beta-Ta (space group P42/mnm), (001) surface
functional: r2SCAN meta-GGA
electron work function: 3.92 eV
experiment: Ta (Im-3m): work function 4.15 eV (single crystal, (001) face)

K₂Sr₁₄Ge₃Te₉ (space group P2, monoclinic)
functional: r²SCAN+rVV10
G: 20 GPa
Young's modulus of elasticity: 50 GPa

Sr₂LaAl₂O₇ (space group I4/mmm, tetragonal)
functional: r2SCAN meta-GGA
remark: the magnetic order is undecided
largest atom-resolved magnetic moment: 0.18 μB
magnetisation μ0M: 0.08 T
magnitude of the spin polarization at the Fermi level: 96 %
energy advantage of parallel spin alignment over the best alternative arrangement: 1 meV per magnetic atom

Al₂Cr₄O₉ (space group P321, trigonal), (0001) surface plane
functional: r2SCAN meta-GGA
surface formation energy: 1.60 J m-2

PdRuIr₂Te₈ (space group P-1, triclinic)
functional: r²SCAN+rVV10
density ρ: 9.28 g/cm^3
formation energy ΔEcp relative to the most competing phases: 24 meV per atom
atomization energy per atom: 4.20 eV atom⁻¹
D(EF): 0.24 per eV per atom

KNbO2 (space group P-6m2)
functional: HSE06 hybrid DFT
computed smallest valence-to-conduction band separation at the same k-point: 2.31 eV
computed Eg (with SOC): 1.81 eV

Li₂Y₃Au₃ (space group P6₃/mcm, hexagonal)
functional: r2SCAN meta-GGA
density ρ: 8.14 g/cm^3
formation energy ΔEcp relative to the most competing phases: 34 meV per atom
atomization energy per atom: 3.92 eV atom⁻¹
D(EF): 0.75 per eV per atom

Mg3ZnS4 (space group P-43m), Li on Mg's site
functional: r²SCAN, against HSE06's band edges
energy separation between the deepest defect level and the nearest band edge: 1.13 eV
acceptor CTL w.r.t. VBM: 1.13 eV

Si₇N₈ (space group Imm2, orthorhombic)
functional: HSE06 hybrid DFT
computed band gap: 2.94 eV

Na₅AuO₃ (space group Ibam, orthorhombic)
functional: HSE06 hybrid DFT
computed smallest valence-to-conduction band separation at the same k-point: 3.45 eV
computed Eg (with SOC): 3.27 eV

ordered Mg₆.₅Zn₆.₅InTe₇Se₇ (space group R3, rhombohedral), (10-11) surface plane
functional: r2SCAN meta-GGA
remark: may be polar
surface formation energy: 0.49 J m-2

Be₂SiC₂ (space group P4₂/nmc, tetragonal)
functional: HSE06 hybrid DFT
formation energy from the elements: -0.10 eV atom⁻¹